Computed values

We ran AM05 on tetragonal TaSi2C3 [I-4m2, No. 119] and found that its average volume per atom is 12 Å3/atom.
When LaIrGe [I41md] is calculated with PET-OMat-S (machine-learned potential), the average volume per atom is 23 Å3/atom.